DFT results

[HSE06 hybrid DFT] V7Al in No. 65, neutral Al vacancy defect, supercell of 32 atoms, under aluminum-rich conditions (remark: doubtful: it includes the strain energy of another functional's geometry): E_form = 3.59 eV
[r2SCAN+rVV10] NiBi2PtO6 in No. 146, neutral O vacancy defect (2-fold site), vs. pure elements, 30 atoms/cell (remark: doubtful: it includes the strain energy of another functional's geometry): E_form = 2.78 eV
[vdW-DF2] Rb2RhF6 in No. 164, neutral Li at an interstitial site, vs. pure elements, 27 atoms/cell (remark: doubtful: it includes the strain energy of another functional's geometry): E_form = -4.35 eV
[rMS-RPBEl] ordered PtGe0.5Si0.5 in No. 26, neutral Pt vacancy defect (site 3 of 4), vs. pure elements, 32 atoms/cell (remark: doubtful: it includes the strain energy of another functional's geometry): E_form = 1.80 eV
[SevenNet-l3i5 (machine-learned potential)] ordered CdS0.5Te0.5 in No. 160, neutral Cd-on-Te antisite defect (site 2 of 4), vs. pure elements, 48 atoms/cell: E_form = 1.92 eV
[r2SCAN+SOC] Ta3Pd in No. 223, neutral Pd vacancy defect, supercell of 32 atoms, under palladium-rich conditions (remark: doubtful: it includes the strain energy of another functional's geometry): E_form = 4.14 eV
[LAK] Ag3InTiSe4 in P-43m, neutral Ag vacancy, 36-atom cell, from the pure elements (remark: doubtful: it includes the strain energy of another functional's geometry): E_form = 0.98 eV
[GGA-PBEsol] Ti5InBi2 in C2/c, neutral Bi vacancy, 32-atom cell, from the pure elements: E_form = 1.89 eV
[r2SCAN meta-GGA] Nb4Pt5Sn5 in No. 82, neutral Pt vacancy defect (8-fold site), vs. pure elements, 28 atoms/cell: E_form = 4.31 eV
[MACE-MPA-0 (machine-learned potential)] AuCu5Sn3Bi3 in P3m1, neutral Sn-on-Cu antisite (site 5 of 5), 36-atom cell, from the pure elements: E_form = 0.50 eV
[N12] ScHf3Zn8 in P3m1, neutral C interstitial, 36-atom cell, from the pure elements (remark: doubtful: it includes the strain energy of another functional's geometry): E_form = 1.14 eV
[r2SCAN meta-GGA] La6In2C in Fm-3m, neutral In-on-La antisite, 36-atom cell, from the pure elements: E_form = 0.10 eV